{"formula": "spinel zinc gallate", "case": "self-trapped hole polaron", "xc": "r²SCAN", "EST [eV]": 0.20, "height of the level above the top of the valence band [eV]": 0.94, "energy cost of the lattice distortion [eV]": 0.74}
{"formula": "AlSnSbO6", "sg": "P-31c", "case": "self-trapped hole polaron", "xc": "r²SCAN", "EST [eV]": 0.66, "height of the level above the top of the valence band [eV]": 1.69, "energy cost of the lattice distortion [eV]": 1.03, "migration barrier [eV]": 0.04}
{"formula": "Nb2P4O15", "sg": "P21", "case": "self-trapped electron polaron", "xc": "r²SCAN", "EST [eV]": 0.84, "energy level below the conduction band minimum [eV]": 1.87, "energy cost of the lattice distortion [eV]": 1.03}
{"formula": "SnF4 (tin(IV) fluoride)", "sg": "I4/mmm", "case": "self-trapped hole polaron", "xc": "r2SCAN+rVV10", "EST [eV]": 1.52, "height of the level above the top of the valence band [eV]": 3.77, "energy cost of the lattice distortion [eV]": 2.25, "migration barrier [eV]": 0.09}
{"formula": "MgCd2ZnSe4", "sg": "I-4", "case": "self-trapped electron", "xc": "r2SCAN+rVV10", "remark": "no self-trapped carrier was found", "EST [eV]": 0.00}
{"formula": "BeSiAsP", "sg": "I212121", "case": "self-trapped hole polaron", "xc": "r²SCAN", "remark": "no self-trapped carrier was found", "EST [eV]": 0.00}
{"formula": "AgCd2AlS4", "sg": "I-42m", "case": "self-trapped hole polaron", "xc": "r²SCAN", "remark": "no self-trapped carrier was found", "EST [eV]": 0.00}
{"formula": "Ca4As3", "sg": "Pbam", "case": "self-trapped hole polaron", "xc": "r2SCAN+rVV10", "EST [eV]": 0.06, "height of the level above the top of the valence band [eV]": 0.49, "energy cost of the lattice distortion [eV]": 0.43}
{"formula": "AuAsOS", "sg": "P21", "case": "self-trapped electron polaron", "xc": "r²SCAN", "EST [eV]": 0.21, "energy level below the conduction band minimum [eV]": 1.22, "energy cost of the lattice distortion [eV]": 1.01, "migration barrier [eV]": 0.15}
{"formula": "ZnAs (zinc monoarsenide)", "sg": "Pbca", "case": "self-trapped hole polaron", "xc": "r²SCAN", "remark": "no self-trapped carrier was found", "EST [eV]": 0.00}
{"formula": "MgCd2S3", "sg": "Imm2", "case": "self-trapped electron polaron", "xc": "r²SCAN", "remark": "no self-trapped carrier was found", "EST [eV]": 0.00}
{"formula": "YSc3O6", "sg": "Ia-3", "case": "self-trapped electron polaron", "xc": "r²SCAN", "remark": "no self-trapped carrier was found", "EST [eV]": 0.00}
{"formula": "ErMoO4F", "sg": "P21/c", "case": "self-trapped electron polaron", "xc": "r²SCAN", "EST [eV]": 0.85, "energy level below the conduction band minimum [eV]": 1.96, "energy cost of the lattice distortion [eV]": 1.11, "migration barrier [eV]": 0.38}
{"formula": "arsenopyrite-type RuSbTe", "case": "self-trapped hole polaron", "xc": "r²SCAN", "remark": "no self-trapped carrier was found", "EST [eV]": 0.00}
{"formula": "ScI3", "sg": "R-3", "case": "self-trapped electron", "xc": "r2SCAN+rVV10", "EST [eV]": 0.18, "energy level below the conduction band minimum [eV]": 0.57, "energy cost of the lattice distortion [eV]": 0.39, "migration barrier [eV]": 0.09}
{"formula": "Bi2ZnZrO6", "sg": "R3", "case": "self-trapped electron polaron", "xc": "r²SCAN", "EST [eV]": 0.66, "energy level below the conduction band minimum [eV]": 2.43, "energy cost of the lattice distortion [eV]": 1.77}